Computed values

1. HCHO adsorbed on Ru(0001) with an F precoverage of 11.8 nm⁻², 1.02 nm² cell: RPBE//rev-vdW-DF2 (remark: the same calculation in rev-vdW-DF2 missed its lab check on clean surfaces) adsorption energy E_ads (negative = bound) -0.43 eV, weakening of adsorption relative to the clean surface (positive if weaker) 0.16 eV